## dissociation of adsorbed BHF2 into adsorbed BHF and F on Ir(211)
harmonic transition-state theory on RPBE//rev-vdW-DF2 results
remark: only an estimate, as no saddle converged; the reactant is unbound in this method, so this means little
log10 of the forward rate constant in s⁻¹ at 200 °C: 6.7
log10 of the forward rate constant in s⁻¹ at 300 °C: 7.5
log10 of the forward rate constant in s⁻¹ at 400 °C: 8.1

## BO* + * → B* + O* on W(110), with * a surface site
harmonic transition-state theory on rev-vdW-DF2 results
remark: this method missed its lab check on barriers
log10 of the forward rate constant in s⁻¹ at 200 °C: 2.2
log10 of the forward rate constant in s⁻¹ at 300 °C: 4.1
log10 of the forward rate constant in s⁻¹ at 400 °C: 5.4
log10 kb (s⁻¹ per site, unit coverages) at 300 °C: 0.4

## reaction NiCp(NO)* → Ni(Cp)* + NO* on Si-terminated NiSi2(111)
harmonic transition-state theory on r2SCAN+rVV10//rev-vdW-DF2 results
remark: the same calculation in rev-vdW-DF2 missed its lab check on barriers
log10 of the forward rate constant in s⁻¹ at 200 °C: 8.0
log10 of the forward rate constant in s⁻¹ at 300 °C: 9.0
log10 of the forward rate constant in s⁻¹ at 400 °C: 9.6
log10 of the reaction probability per incident gas molecule at 300 °C: 0.0

## reaction Ti(CH3)* + H* → Ti* + CH4* on Si-terminated TiSi(210) (axes b < c < a)
harmonic transition-state theory on r2SCAN+rVV10//rev-vdW-DF2 results
remark: the same calculation in rev-vdW-DF2 missed its lab check on barriers; the saddle is only one stage's, and another may be higher; DFT didn't follow the whole path
log10 of the forward rate constant in s⁻¹ at 200 °C, per site at unit coverages: 6.5
log10 of the forward rate constant in s⁻¹ at 300 °C, per site at unit coverages: 7.8
log10 of the forward rate constant in s⁻¹ at 400 °C, per site at unit coverages: 8.6
log10 kb (s⁻¹ per site, unit coverages) at 300 °C: 9.7

## B2* ⟶ 2 B* on RuAl(100) with Al termination
harmonic transition-state theory on rev-vdW-DF2 results
remark: this method missed its lab check on barriers; the saddle has no imaginary mode on a rigid slab
log10 of the forward rate constant in s⁻¹ at 200 °C: -1.2
log10 of the forward rate constant in s⁻¹ at 300 °C: 1.3
log10 of the forward rate constant in s⁻¹ at 400 °C: 3.2

## transfer of one H atom from adsorbed Cp to the Ni(111) surface to leave adsorbed cyclo[CCHCHCHCH]
harmonic transition-state theory on rev-vdW-DF2 results
remark: this method missed its lab check on barriers
log10 of the forward rate constant in s⁻¹ at 200 °C: 2.2
log10 of the forward rate constant in s⁻¹ at 300 °C: 4.1
log10 of the forward rate constant in s⁻¹ at 400 °C: 5.6
log10 kb (s⁻¹ per site, unit coverages) at 300 °C: 9.2

## *Ti(CH3)Cl → *Ti(CH3) + *Cl on Al3Ti(110) (Al-terminated)
harmonic transition-state theory on r2SCAN+rVV10//rev-vdW-DF2 results
remark: the same calculation in rev-vdW-DF2 missed its lab check on barriers; the program warned about an electronic state
log10 of the forward rate constant in s⁻¹ at 200 °C: 2.1
log10 of the forward rate constant in s⁻¹ at 300 °C: 4.0
log10 of the forward rate constant in s⁻¹ at 400 °C: 5.3
log10 kb (s⁻¹ per site, unit coverages) at 300 °C: 10.5

## reaction Al(CH3)2(Cp)* → Al(CH3)2* + (Cp)* on Al/Sc-terminated Al3Sc(111)
harmonic transition-state theory on optB88-vdW//rev-vdW-DF2 results
remark: the same calculation in rev-vdW-DF2 missed its lab check on barriers
log10 of the forward rate constant in s⁻¹ at 200 °C: 10.9
log10 of the forward rate constant in s⁻¹ at 300 °C: 11.2
log10 of the forward rate constant in s⁻¹ at 400 °C: 11.4
log10 kb (s⁻¹ per site, unit coverages) at 300 °C: 2.8
log10 of the reaction probability per incident gas molecule at 300 °C: 0.0

## MoF6* → MoF5* + F* on Mo(110) precovered with 5.3 CH3/nm², 1.12 nm² cell
harmonic transition-state theory on RPBE//rev-vdW-DF2 results
remark: the barrier may be too high, as the path starts above the reactants' lowest state; may be too fast, as any rise to the separated fragments isn't counted
log10 of the forward rate constant in s⁻¹ at 200 °C: 4.7
log10 of the forward rate constant in s⁻¹ at 300 °C: 6.2
log10 of the forward rate constant in s⁻¹ at 400 °C: 7.2
log10 of the reactive sticking probability at 300 °C, assuming no blocking by the layer: -3.0

## Co(PF3)2* → Co(PF3)* + PF3* on Co(0001)
harmonic transition-state theory on RPBE//rev-vdW-DF2 results
remark: a bond is so stretched that an adsorbate may be little more than its pieces; a ligand is bound by another atom than usual; the saddle is mainly another motion than the bond's breaking; further bonds break past the saddle
log10 of the forward rate constant in s⁻¹ at 200 °C: 11.1
log10 of the forward rate constant in s⁻¹ at 300 °C: 11.4
log10 of the forward rate constant in s⁻¹ at 400 °C: 11.6
log10 kb (s⁻¹ per site, unit coverages) at 300 °C: 8.5

## Ti(NH)Cl3(ads) → Ti(NH)Cl2(ads) + Cl(ads) on TiN(100) with mixed N/Ti termination
harmonic transition-state theory on RPBE//rev-vdW-DF2 results
log10 of the forward rate constant in s⁻¹ at 200 °C: 5.0
log10 of the forward rate constant in s⁻¹ at 300 °C: 6.4
log10 of the forward rate constant in s⁻¹ at 400 °C: 7.4
log10 kb (s⁻¹ per site, unit coverages) at 300 °C: 8.0

## the reaction Ir(CH3)F5* → IrF5* + CH3* on Al/Ir-terminated IrAl(110)
harmonic transition-state theory on r2SCAN+rVV10//rev-vdW-DF2 results
remark: the same calculation in rev-vdW-DF2 missed its lab check on barriers; only an estimate, as no saddle converged
log10 of the forward rate constant in s⁻¹ at 200 °C: -0.1
log10 of the forward rate constant in s⁻¹ at 300 °C: 2.1
log10 of the forward rate constant in s⁻¹ at 400 °C: 3.8
log10 kb (s⁻¹ per site, unit coverages) at 300 °C: -7.6

## the reaction CH2CNHCH2* → CH2CNHCH* + H* on Rh(111)
harmonic transition-state theory on RPBE//rev-vdW-DF2 results
log10 of the forward rate constant in s⁻¹ at 200 °C: 8.1
log10 of the forward rate constant in s⁻¹ at 300 °C: 9.0
log10 of the forward rate constant in s⁻¹ at 400 °C: 9.7
log10 kb (s⁻¹ per site, unit coverages) at 300 °C: 7.4

## *COH → *CO + *H on Al3Ta(110) (Al-terminated)
harmonic transition-state theory on r2SCAN+rVV10//rev-vdW-DF2 results
remark: the same calculation in rev-vdW-DF2 missed its lab check on barriers
log10 of the forward rate constant in s⁻¹ at 200 °C: 5.5
log10 of the forward rate constant in s⁻¹ at 300 °C: 6.8
log10 of the forward rate constant in s⁻¹ at 400 °C: 7.8

## C2H2* → CHC* + H* step on the Si-terminated IrSi(011) slab (axes b < a < c)
harmonic transition-state theory on optB88-vdW//rev-vdW-DF2 results
remark: the same calculation in rev-vdW-DF2 missed its lab check on barriers
log10 of the forward rate constant in s⁻¹ at 200 °C: 1.4
log10 of the forward rate constant in s⁻¹ at 300 °C: 3.6
log10 of the forward rate constant in s⁻¹ at 400 °C: 5.1
log10 kb (s⁻¹ per site, unit coverages) at 300 °C: 8.6
log10 of the reaction probability per incident gas molecule at 300 °C: 0.0

## AlFI(ads) → AlF(ads) + I(ads) on NiAl(110) with mixed Al/Ni termination
harmonic transition-state theory on RPBE//rev-vdW-DF2 results
log10 of the forward rate constant in s⁻¹ at 200 °C: 10.5
log10 of the forward rate constant in s⁻¹ at 300 °C: 10.9
log10 of the forward rate constant in s⁻¹ at 400 °C: 11.2
log10 kb (s⁻¹ per site, unit coverages) at 300 °C: 10.9